Task: estimate the r²SCAN+rVV10 with HSE06 band edges result for F-43m AlAs(110) on C2/m Ga2O3(100).
Answer: valence band offset of AlAs with respect to Ga$_2$O$_3$ 2.89 eV and conduction band offset of AlAs with respect to Ga$_2$O$_3$ 0.701 eV

Q: What does r²SCAN+rVV10 with HSE06 band edges give for P-3m1 ZrS2(0001) on Ia-3 Gd2O3(110) (remark: 4f levels left out)?
A: The valence band offset of ZrS$_2$ with respect to Gd$_2$O$_3$ is -0.152 eV and the conduction band offset of ZrS$_2$ with respect to Gd$_2$O$_3$ is -3.87 eV.